First-principles data

WCr₃ [Fm3̄m, No. 225]
functional: r2SCAN
shortest Cr–Cr distance: 2.59 Å
NN W–Cr separation: 2.59 Å

Rb₄GeSiSe₆ [Cm, No. 8]
functional: r2SCAN+rVV10
NN Si–Se separation: 2.22 Å
NN Ge–Se separation: 2.29 Å
NN Rb–Se separation: 3.34 Å

Pd3GaSn [P21/m]
functional: r2SCAN
NN Pd–Ga separation: 2.48 Å
NN Pd–Sn separation: 2.66 Å

MnFe₃Co₄ [P4/mmm, No. 123]
functional: r2SCAN
NN Fe–Co separation: 2.45 Å
NN Mn–Co separation: 2.48 Å

Ti₆BiSb [Amm2, No. 38]
functional: r2SCAN
shortest Ti–Ti distance: 2.70 Å
NN Ti–Sb separation: 2.85 Å
NN Ti–Bi separation: 2.86 Å

K₂AcReN₄ [I4̄, No. 82]
functional: r2SCAN
NN Re–N separation: 1.82 Å
NN Ac–N separation: 2.45 Å
NN K–N separation: 2.71 Å

C6H6B2O4F2 [P-1]
functional: r2SCAN+rVV10
NN H–O separation: 0.97 Å
NN C–H separation: 1.08 Å
NN B–O separation: 1.36 Å
NN C–F separation: 1.36 Å
shortest C–C distance: 1.38 Å

Ni₂HfAl [P6₃/mmc, No. 194]
functional: r2SCAN
NN Ni–Al separation: 2.43 Å
NN Ni–Hf separation: 2.67 Å

C₇H₂ClF₃O₂ [P2₁/c, No. 14]
functional: r2SCAN+rVV10
NN H–O separation: 1.01 Å
NN C–H separation: 1.08 Å
NN C–O separation: 1.23 Å
NN C–F separation: 1.32 Å
shortest C–C distance: 1.37 Å
NN C–Cl separation: 1.71 Å

RbGaGeS4 [P21]
functional: r2SCAN+rVV10
NN Ge–S separation: 2.20 Å
NN Ga–S separation: 2.22 Å
NN Rb–S separation: 3.35 Å

La₂PdAuGe₂ [P6̄m2, No. 187]
functional: r2SCAN
NN Au–Ge separation: 2.54 Å
NN Pd–Ge separation: 2.54 Å
NN La–Pd separation: 3.26 Å

Cu₃Mo₂O₈(OH)₂ [P1̄, No. 2]
functional: r2SCAN+U
NN O–H separation: 0.97 Å
NN Mo–O separation: 1.75 Å
NN Cu–O separation: 1.93 Å

GdYb₂VO₆ [C2/m, No. 12]
functional: r2SCAN+U
NN V–O separation: 1.94 Å
NN Gd–O separation: 2.23 Å
NN Yb–O separation: 2.30 Å

Sc₃TiIn₄ [P4/mmm, No. 123]
functional: r2SCAN
NN Ti–In separation: 3.03 Å
shortest In–In distance: 3.13 Å
shortest Sc–Sc distance: 3.13 Å

ScHfNi₂Ga₄ [Amm2, No. 38]
functional: r2SCAN
NN Ni–Ga separation: 2.42 Å
NN Hf–Ni separation: 2.66 Å
NN Sc–Ni separation: 2.66 Å

Fe₂Co₅Si [Pbam, No. 55]
functional: r2SCAN
NN Co–Si separation: 2.36 Å
NN Fe–Co separation: 2.39 Å

SrZnGa₂Ge [Imm2, No. 44]
functional: r2SCAN
NN Ga–Ge separation: 2.51 Å
shortest Ga–Ga distance: 2.57 Å
NN Zn–Ga separation: 2.59 Å
NN Sr–Ge separation: 3.35 Å

ScMn₄Si₂ [P4₂/mnm, No. 136]
functional: r2SCAN
NN Mn–Si separation: 2.43 Å
NN Sc–Si separation: 2.89 Å

Y3Zn2In3 [Cmcm]
functional: r2SCAN
NN Zn–In separation: 2.67 Å
NN Y–In separation: 3.16 Å

IrCuZnGa [F4̄3m, No. 216]
functional: r2SCAN
NN Cu–Zn separation: 2.59 Å
NN Ir–Ga separation: 2.59 Å
NN Ir–Zn separation: 2.59 Å

NaLi₂CuF₆ [R3, No. 146]
functional: r2SCAN
NN Cu–F separation: 1.89 Å
NN Li–F separation: 1.91 Å
NN Na–F separation: 2.18 Å

Ba3Al2Bi4 [C2/c]
functional: r2SCAN+rVV10
NN Al–Bi separation: 2.76 Å
NN Ba–Bi separation: 3.47 Å

Ag₃(NO₃)₂(N₃) [Cmc2₁, No. 36]
functional: r2SCAN
shortest N–N distance: 1.18 Å
NN N–O separation: 1.24 Å
NN Ag–N separation: 2.23 Å
NN Ag–O separation: 2.33 Å

CuAu₂Zn₄ [R3̄m, No. 166]
functional: r2SCAN
NN Au–Zn separation: 2.58 Å
NN Cu–Zn separation: 2.62 Å

C₆H₈Cu₂Mo₃N₆O₁₀ [P1̄, No. 2]
functional: r2SCAN+rVV10
NN C–H separation: 1.08 Å
NN C–N separation: 1.32 Å
NN Mo–O separation: 1.70 Å
NN Cu–N separation: 1.92 Å
NN Cu–O separation: 1.92 Å

CrPd₉Cu₂ [P4/mmm, No. 123]
functional: r2SCAN
NN Pd–Cu separation: 2.71 Å
shortest Pd–Pd distance: 2.72 Å
NN Cr–Pd separation: 2.73 Å

Hf₂FeP [P2₁/m, No. 11]
functional: r2SCAN
NN Fe–P separation: 2.32 Å
NN Hf–Fe separation: 2.64 Å

ScZr₂Rh [Immm, No. 71]
functional: r2SCAN
NN Zr–Rh separation: 2.72 Å
NN Sc–Rh separation: 2.97 Å

C16H17ClN4OS [P-1]
functional: r2SCAN+rVV10
NN C–Cl separation: 1.74 Å

La₂SeS₂ [Immm, No. 71]
functional: r2SCAN+rVV10
NN La–S separation: 2.86 Å
NN La–Se separation: 3.05 Å

Cs₂ZrP₂ [Ibam, No. 72]
functional: r2SCAN+rVV10
NN Zr–P separation: 2.54 Å
NN Cs–P separation: 3.57 Å

Nb₃B₂S [P6₃/mmc, No. 194]
functional: r2SCAN
NN Nb–B separation: 2.25 Å
NN Nb–S separation: 2.60 Å